Simulation summary

Task: estimate the r2SCAN result for As6GaIn3Sb2 (P3m1) (at the lattice parameters of In3GaAl2As6).
Answer: DOS within ~0.4 eV of EF 0.271 states/eV per atom

Q: What does r2SCAN give for AgAu2Cd (P4/mmm)?
A: The DOS within ~0.4 eV of EF is 0.274 states/eV per atom and the highest zone-center phonon frequency of the computed cell is 145.3 cm-1.

Task: estimate the PBEsol result for TiNb5W2Al4 (I4mm) (+2.4% shear strain between [110] and [001]).
Answer: DOS within ~0.4 eV of EF 0.750 states/eV per atom, energy relative to the unstrained structure 2.071 meV/atom and τ_shear 1.698 GPa

Task: estimate the SOGGA11 result for C2GaNb3 (P63/mmc).
Answer: DOS within ~0.4 eV of EF 0.348 states/eV per atom

Q: What does PBEsol+SOC give for FeNi2Ta (I4/mmm)?
A: The DOS within ~0.4 eV of EF is 0.798 states/eV per atom, the maximum site-projected spin moment is 1.764 Bohr magnetons and the largest absolute orbital contribution to an atom's magnetic moment is 0.077 Bohr magnetons.

Q: What does LDA give for Al2Ir3Ta (P4/mmm)?
A: The DOS within ~0.4 eV of EF is 0.288 states/eV per atom.

Q: What does TPSS give for antiperovskite AlCLa3?
A: The DOS within ~0.4 eV of EF is 0.799 states/eV per atom.

Task: estimate the LDA result for geversite (PtSb2).
Answer: DOS within ~0.4 eV of EF 0.179 states/eV per atom

Q: What does MS-B86bl give for Al2SrZn2 (Fmmm)?
A: The DOS within ~0.4 eV of EF is 0.380 states/eV per atom.

Task: estimate the SOGGA11 result for C6Hf4NbTa (C2/m).
Answer: DOS within ~0.4 eV of EF 0.237 states/eV per atom

Q: What does mBEEF give for BiHgSb (P3m1)?
A: The DOS within ~0.4 eV of EF is 0.339 states/eV per atom and the mixing energy relative to HgSb2 and HgBi2 in the P-3m1 structure is 2.211 meV/atom.

Task: estimate the HSE12+SOC result for MoN2Ti3 (Imma).
Answer: DOS within ~0.4 eV of EF 0.400 states/eV per atom

Task: estimate the HSE12s result for TiRhIr2Al8 (P4/mmm).
Answer: DOS within ~0.4 eV of EF 0.338 states/eV per atom

Task: estimate the HSE03+SOC result for Ti6ZrMoC4 (R3m).
Answer: DOS within ~0.4 eV of EF 0.532 states/eV per atom

Q: What does LDA give for Ni5Sn (Cmmm)?
A: The DOS within ~0.4 eV of EF is 1.419 states/eV per atom, the spin polarization ratio near the Fermi energy is -15.02 % and the maximum site-projected spin moment is 0.145 Bohr magnetons.

Q: What does r2SCAN give for Mg3S4Se2Sn3 (P3m1)?
A: The DOS within ~0.4 eV of EF is 0.088 states/eV per atom, the Hill-averaged shear modulus GH is 31.41 GPa, the VRH-averaged elastic modulus E is 80.57 GPa, the elastic stiffness c11 is 91.06 GPa, the elastic stiffness c12 is 36.70 GPa and the elastic stiffness c13 is 48.70 GPa.

Q: What does AM05 give for WGe5C6 (C222) (at 3 GPa)?
A: The DOS within ~0.4 eV of EF is 0.324 states/eV per atom.

Q: What does N12 give for NiY (P21/m)?
A: The DOS within ~0.4 eV of EF is 0.756 states/eV per atom.

Q: What does LDA give for Mo2NbTa3W2 (I4mm)?
A: The DOS within ~0.4 eV of EF is 0.724 states/eV per atom.

Task: estimate the HSEsol result for BaO3Ta (Cmmm) (at the lattice parameters of SrTaO3).
Answer: DOS within ~0.4 eV of EF 0.182 states/eV per atom

Q: What does AM05 give for Al3InSe4 (Pm-3m)?
A: The DOS within ~0.4 eV of EF is 0.439 states/eV per atom, the highest zone-center phonon frequency of the computed cell is 184.1 cm-1 and the mixing energy relative to InSe and AlSe in the Fm-3m structure is 43.75 meV/atom.

Q: What does HSE06 give for BaCaSb (P4/nmm) (remark: doubtful: the average over energy may be far from the value at the Fermi level itself, and can even change the other way)?
A: The DOS within ~0.4 eV of EF is 1.043 states/eV per atom.

Task: estimate the PBEsol result for Mo9TaTi2 (Immm).
Answer: DOS within ~0.4 eV of EF 0.617 states/eV per atom, Hill-averaged shear modulus GH 99.62 GPa, VRH-averaged elastic modulus E 263.1 GPa, highest zone-center phonon frequency of the computed cell 294.5 cm-1, mixing energy relative to TiMo3 and TaMo3 in the Immm structure -2.288 meV/atom and Poisson's ratio (Hill) 0.321

Q: What does PBEsol give for BaCa2FeO5 (Immm)?
A: The DOS within ~0.4 eV of EF is 0.329 states/eV per atom and the spin polarization ratio near the Fermi energy is -84.06 %.